Ru (No. 194), ordered alloy formed by replacing 1 out of every 16 Ru atoms with Os, Ru15Os (P-6m2), uncharged cell
functional: RPBE
average cell edge a reduced to the host unit cell: 2.736 Å
average lattice parameter c referred to the host unit cell: 4.317 Å